With HSE06 hybrid DFT, we obtain for a C vacancy with added 3 H near the interface of nitrided SiO2 on the polar faces of 4H-SiC (3.8 Å into the 4H-SiC from interface 1, the Si face, (0001), of 4H-SiC against nitrided SiO2) (remark: one site in one model) a total spin magnetization in charge state +1 of 0.00 μB.
With HSE06 hybrid DFT, we obtain for an N vacancy near the interface of Al2SiO5 on GaN(0001) (3.5 Å into the GaN from interface 2, the N face, (000-1), of GaN against Al2SiO5, at a site bonded to 4 Ga) (remark: one site in one model) a total spin magnetization in charge state +1 of 0.00 μB and a minimum Ga–Ga distance across the vacancy (q = +1) of 2.90 Å.
Calculations on interstitial H near the SiO2/Si0.75Ge0.25(001) interface, with Si0.75Ge0.25 strained to match Si (host a-SiO2, depth from interface 1: 0.6 Å, bonded neighbors: 1 Si at q = +1, 1 Si at q = -1) with HSE06 hybrid DFT (remark: one site in one model) yield a total spin magnetization in charge state +1 of 0.00 μB, a d(H–Si), shortest bond of the H atom, q = +1 of 1.465 Å and an IAO-based partial atomic charge on H at total charge +1 of -0.10 e.
Calculations on one O2 molecule on free-standing monolayer 1H-MoS2 with a vacancy of one Mo and three of its S neighbours (cut from the upper face) (at the physisorption minimum on the top side) with HSE06-D3(BJ) on r²SCAN+rVV10 geometries (remark: the defect has reconstructed, with an atom moved to another site; the molecule can also react with the sheet) yield a magnetic moment from the integrated net spin density of 2 μB and a computed Γ-point band gap (77-atom sheet supercell) of 1.41 eV.